Computed values

rev-vdW-DF2//r2SCAN+rVV10 run on five-coordinate site of α-AlF3(01-12), ligand transfer F* + BBr3 → Br* + BFBr2, which hands Br to a top Al atom (originally bonded to 5 F), surface area of 1.92 nm² per cell (remark: not checked against measurements) finished: energy of the most strongly bound state found (relative to the separated reactants) = -1.23 eV
HSE06-D3(BJ)//r2SCAN+rVV10 run on surface-fluorinated monoclinic HfO2(-111) (F coverage: 18.3 atoms/nm²), ligand transfer F* + Ga(CH3)3 → CH3* + GaF(CH3)2, which hands CH3 to a top Hf atom (originally bonded to 5 F and 3 O), surface area of 1.31 nm² per cell (remark: not checked against measurements; the starting site has a lower form; the surface is metastable, as it has a lower form) finished: energy of the most strongly bound state found (relative to the separated reactants) = -1.25 eV, reaction energy (from the most strongly bound state found to the separated products) = 2.18 eV
ωB97M-V//r2SCAN+rVV10 run on (100)-oriented HfF4 surface, ligand transfer F* + AlCl3 → Cl* + AlFCl2, which hands Cl to a top Hf atom (originally bonded to 6 F), surface area of 1.52 nm² per cell (remark: not checked against measurements) finished: energy of the most strongly bound state found (relative to the separated reactants) = -2.18 eV, reaction energy (from the most strongly bound state found to the separated products) = 2.18 eV
ωB97M-V//r2SCAN+rVV10 run on fluorinated monoclinic ZrO2(-111), with 18.0 F per nm², ligand transfer F* + Ga(CH3)3 → CH3* + GaF(CH3)2, which hands CH3 to a top Zr atom (originally bonded to 5 F and 3 O), 1.33 nm² cell (remark: not checked against measurements; the starting site has a lower form; the surface is metastable, as it has a lower form) finished: energy of the most strongly bound state found (relative to the separated reactants) = -1.10 eV, reaction energy (from the most strongly bound state found to the separated products) = 2.06 eV
r2SCAN+rVV10 run on (-111) surface of β-ZrF4, ligand transfer F* + AlCl(CH3)2 → CH3* + AlFCl(CH3), which hands CH3 to a top Zr atom (originally bonded to 6 F), surface area of 1.80 nm² per cell (remark: not checked against measurements) finished: energy of the most strongly bound state found (relative to the separated reactants) = -1.75 eV, reaction energy (from the most strongly bound state found to the separated products) = 2.24 eV
RPBE//r2SCAN+rVV10 run on (111)-oriented CdF2 surface, ligand transfer F* + SiHCl(CH3)2 → Cl* + SiHF(CH3)2, which hands Cl to a top Cd atom (originally bonded to 7 F), surface area of 1.50 nm² per cell (remark: not checked against measurements) finished: energy of the most strongly bound state found (relative to the separated reactants) = -0.59 eV, reaction energy (from the most strongly bound state found to the separated products) = -0.27 eV
RPBE//r2SCAN+rVV10 run on InF3(01-12), ligand transfer F* + Al(C2H5)3 → C2H5* + AlF(C2H5)2, which hands C2H5 to a top In atom (originally bonded to 6 F), 1.17 nm² cell (remark: not checked against measurements) finished: energy of the most strongly bound state found (relative to the separated reactants) = -1.85 eV, reaction energy (from the most strongly bound state found to the separated products) = 1.15 eV
ωB97M-V//r2SCAN+rVV10 run on ZnF2(110) with an extra ZnF2 formula unit, ligand transfer F* + HCl → Cl* + HF, which hands Cl to the added Zn atom (originally bonded to 5 F), surface area of 1.65 nm² per cell (remark: not checked against measurements) finished: energy of the most strongly bound state found (relative to the separated reactants) = -1.11 eV
ωB97M-V//r2SCAN+rVV10 run on fluorinated β-Ga2O3 (010) surface with an F coverage of 11.6 nm⁻², ligand transfer F* + CCl4 → Cl* + CFCl3, which hands Cl to a top Ga atom (originally bonded to 3 F and 2 O), surface area of 1.37 nm² per cell (remark: not checked against measurements; the surface is metastable, as it has a lower form) finished: energy of the most strongly bound state found (relative to the separated reactants) = -1.19 eV
RPBE//r2SCAN+rVV10 run on amorphous AlOF, ligand transfer F* + AlCl2(CH3) → Cl* + AlFCl(CH3), which hands Cl to a top Al atom (originally bonded to 4 F and 2 O), 1.39 nm² cell (remark: not checked against measurements; one site of one small amorphous model; the starting site has a lower form) finished: energy of the most strongly bound state found (relative to the separated reactants) = -0.22 eV, reaction energy (from the most strongly bound state found to the separated products) = 0.43 eV
ωB97M-V//r2SCAN+rVV10 run on a-Al2O3 surface, F surface density 7.2 nm⁻², ligand transfer F* + B(CH3)3 → CH3* + BF(CH3)2, which hands CH3 to a top Al atom (originally bonded to 2 O and 2 F), surface area of 1.11 nm² per cell (remark: not checked against measurements; one patch of a glass that a learned potential made; the surface is metastable, as it has a lower form) finished: energy of the most strongly bound state found (relative to the separated reactants) = -0.69 eV, reaction energy (from the most strongly bound state found to the separated products) = 0.90 eV